Formula & Symmetry & Theory & Result \\
\hline
KNa$_4$Cu$_3$Cl$_{12}$ & Im-3 & r²SCAN & magnetic moment on the copper atom 0.40 Bohr magnetons; magnetic moment on the chlorine atom 0.05 Bohr magnetons \\
SrPd3Si2 & Imma & r²SCAN & ⟨ε$_2$^inter⟩ (800–2500 nm) 26 \\
GeVTe4 & Cmc21 & r²SCAN+rVV10 & effective mass of holes in the a direction 0.45 mₑ; hole mass parallel to the c-axis 1.8 mₑ; m$_h$* along b 20 mₑ \\
IrPSe & P213 & r²SCAN + SOC & valence-band spin splitting 38 meV; spin splitting of the conduction band 0.00 meV; CB spin-splitting coefficient α 0.06 eV Å \\
SrAuBi & P6$_3$/mmc & r²SCAN+rVV10 & abs(C$_Q$) for Bi 585 MHz; highest pure quadrupole resonance frequency of bismuth 97.5 MHz \\
RbKGeS$_3$ & C2/m & r²SCAN+rVV10 & conduction-band effective mass along b 0.74 mₑ; conduction-band effective mass at 21° from the normal to the (001) plane 0.80 mₑ; effective mass of electrons in the [10−1] direction 2.7 mₑ \\
Li$_3$LaSb$_2$ & P-3m1 & r²SCAN & computed smallest direct gap 1.02 eV; computed band gap including spin-orbit coupling 0.32 eV \\
PdSnI$_4$ & C2/c & r²SCAN+rVV10 & volume per atom 35.9 Å^3/atom \\